Computed values

Formula	Case	Method	Remark	⁶⁹Ga isotropic hyperfine coupling [MHz]	⁶⁹Ga anisotropic hyperfine parameter b (A∥ = a + 2b) [MHz]
wurtzite GaN	complex of Ga-site Cd and Ga-site Cd, charge +1, spin 3/2, about C1 symmetry, nucleus: Ga with 4 N at 1.94 Å, 3.86 Å from the atom with the most spin	r²SCAN on HSE06 geometries	the isotropic part lacks core polarization; in a test radical the isotropic part was over 25% off the all-electron value	-21.7	0.38